PET-OMAD-S (machine-learned potential) predicts that Ni5Mo (Cmmm, no. 65) (at 8 gigapascals) (remark: without LO-TO splitting) has a highest zone-center phonon of 295 cm-1.